Formula & Symmetry & System & Theory & Remark & Result \\
\hline
(101) surface of α-cristobalite SiO$_{2}$ with 4.9 Q³ silanols/nm² & - & band of the Si-O stretch of OH bonded to Hf and Si (mixed with the torsion of OH bonded to Si; 2 modes per cell) at the reacting site before the step Hf-O-H* + ZnEt2 → Hf-O-ZnEt* + C2H6 (earlier: HfCl4 binds at O-H and loses Cl as HCl, then H2O replaces the grafted group's Cl with OH, releasing HCl (three times)), supercell cross-section 1.6 nm² & rev-vdW-DF2 & not checked against measurements & surface-normal component of the infrared intensity per cell 27 km/mol \\
formation of Al(CH$_{3}$)$_{2}$* and CH$_{3}$* from Al(CH$_{3}$)$_{3}$* on the (211) facet of Rh already carrying 7.5 CH$_{3}$* per nm² & - & cell cross-section 1.07 nm^2 & optB88-vdW//rev-vdW-DF2 & the same calculation in rev-vdW-DF2 missed its lab check on clean surfaces' barriers; the layer rearranges into a higher form than its reference, and a lower one may exist & transition-state level on the energy profile, with the gas-phase reactant as zero 0.63 eV \\
clean Ru(10$\bar{1}$0) surface after uptake of 17.4 Cl atoms/nm² & - & reaction 1/2 Cl2(g) → Cl(surface), 0.92 nm^2 surface supercell & RPBE//r2SCAN+rVV10 & r2SCAN+rVV10 missed its lab check; a rebuilt layer, which a real surface needn't reach; its electronic state is in doubt; r2SCAN+rVV10's magnetism here may be an artefact & average reaction energy from zero to this coverage -0.98 eV; mean reaction energy between 13.1 nm⁻² and this coverage -0.13 eV \\
Si-C bond rupture in the Si(OH)$_{3}$-CH$_{2}$F model cluster by OH⁻(aq), representing a pristine or plasma-processed low-k film & - & 3 additional explicit H₂O, etchant at 1 mol L⁻¹, associative reaction path & LC-ωPBE-D3(BJ)/SMD//B3LYP-D4 & this method missed its lab check; the change with temperature is unreliable & log10 of the pseudo-first-order Eyring rate constant per bond in s⁻¹ at 80 °C and 1 mol/L etchant -4.6 \\
a 3-atom Zn cluster on hydroxylated monoclinic HfO2(-111), with 2.3 terminal OH and 2.3 bridging OH per nm² & - & lowest flat-lying form & r2SCAN+rVV10 & - & shortest Zn-Zn internuclear distance in the cluster 2.54 angstrom; shortest distance to a surface O atom 2.16 angstrom; Bader net charge on the supported cluster (positive = electron-deficient) 0.26 e; m$_{s}$ of the cluster (Hirshfeld, net) 0.0 Bohr magnetons; E$_{adh}$ (vs. isolated cluster at its as-adsorbed geometry, positive if bound) 1.45 eV \\
a Ge dangling bond (backed by two Ge and one O) near the interface of HfO2 on Ge(001) & - & 0.4 Å into the Ge from interface 2, the lower (001) face of Ge against HfO2, total charge 0, reaction: among the atoms of Ge-H + HF, a step that breaks Ge-H, O-Hf, Hf-O, O-H and Hf-F and forms Ge-F, Hf-O and H-H & RPBE & one path at one site in one model; a more direct path may be much lower; an end point may not be fully relaxed; may include a change elsewhere in the stack; more than one step, with one saddle converged; not checked against measurements & E(TS) w.r.t. isolated passivated site (q = 0) + gas-phase HF 0.78 eV \\
clean (111) surface of iridium & - & C atom (in CO; bonded to O, and to 3 Ir of the surface) of the adsorbed product of the step CCTBA → CO* + C11H10Co2O5* (CCTBA dissociates at its Co-C bond), adsorbate coverage of 0.98 per nm² & RPBE ΔSCF on r2SCAN+rVV10 geometries & its lab check passed, but had no case like this; the product may have lower forms & C 1s binding energy (referenced to the Fermi level, calibrated to one measured line) 285.40 eV \\
3C-SiC(001)-2×1, otherwise covered with H & - & reaction Al(CH3)3(g) → Al(CH3)2* + CH3* (dissociative adsorption) at the two atoms of one dimer (bare Si and bare Si), periodic surface cell, 1.52 nm² & rev-vdW-DF2//r2SCAN+rVV10 & not checked against measurements & binding energy before reaction (negative if bound) -1.02 eV; reaction energy ΔE, separated reactants → product -3.07 eV \\
GeSe$_{2}$ glass & - & reaction Ge-Se + H2O → Ge-OH + H-Se of one molecule with one Ge-Se bond, one scissile bond of 2.34 Å selected for a low-lying transition state, with 4 Se around the target Ge and 2 Ge around the leaving Se, whose other bond is at 103° to it & r2SCAN+rVV10 & not checked against measurements; a learned potential made the glass & E(pre-reaction complex) − E(empty glass) − E(free molecule) 0.00 eV \\
amorphous oxide with a metal composition of In:Ga:Zn = 10:1:1 & - & In atom (bonded to 5 O; to 7 O without the defect; 2.50 Å from the defect) at an O vacancy (charge +2; the missing O was bonded to 2 In and 2 Zn; nearest metals Zn at 2.2 Å, In at 2.3 Å, In at 2.5 Å, Zn at 2.5 Å and In at 3.4 Å) & DFT (r2SCAN) & not checked against measurements; a learned potential made the glass; without the cell's charged background, about 0.2 eV higher per unit of positive charge; with the core hole its sign may differ & initial-state In 1s core-level binding energy shift relative to the In average in the defect-free film 0.40 eV; initial-state In 1s core-level binding energy shift relative to the same atom in the defect-free structure 0.31 eV \\
Si$_{2}$Ta & P6$_{2}$22, No. 180 & rhodium replacing silicon, element-rich limits at μ$_{i}$ = μ$_{i}$(pure element) or where a vacancy formation energy reaches zero, other compounds neglected & DFT (r2SCAN) & not checked against measurements & dissolution energy of Rh from bulk Rh (Ta-rich) -0.01 eV; dissolution energy of Rh from bulk Rh (Si-rich) 0.68 eV \\
Se-substituted AlP (F-43m, 1.56% Se occupancy on the P site, 3.8×10²⁰ cm⁻³) & - & non-SOC calculation, ordered array of neutral impurities, host at its undoped r2SCAN lattice constants & TASK on r2SCAN geometries & not checked against measurements & shift of the lowest split CBM level upon doping -0.129 eV; unfolding weight of the lowest-energy CBM sublevel 33 %; shift of the second-lowest split CBM level upon doping -0.007 eV; spectral weight of the second-lowest sublevel of the split CBM 67 % \\